Simulation summary

DFT (r2SCAN) run on KNaSi2O5 [P21/c] finished: bulk elastic modulus = 45 GPa
DFT (r2SCAN) run on trigonal Tc₂Fe₇ [No. 164] finished: bulk elastic modulus = 208 GPa
DFT (r2SCAN) run on rhombohedral Mg₇NbO₆(O₂)₅ [No. 146] finished: bulk elastic modulus = 131 GPa
DFT (r2SCAN) run on orthorhombic AgPSe [No. 62] finished: bulk elastic modulus = 53 GPa